First-principles data

The (11-20) surface of MgZn4S5 in R3m (5.7 Å film) was studied in PBEsol+D3(BJ), where its EA equals 3.38 eV.